When monoclinic Zn₃Cd₂MgO₆ (#8) is calculated with r²SCAN+D4, the computed largest energy gap near the Fermi level is 0.949 eV and the computed energy of the lowest unoccupied state relative to the highest occupied state is 0.949 eV. We ran HSE06@PBE on orthorhombic ordered CaMg₀.₅Cd₀.₅NI (#35) and found that its computed largest energy gap near the Fermi level is 1.706 eV and its computed energy of the lowest unoccupied state relative to the highest occupied state is 1.706 eV.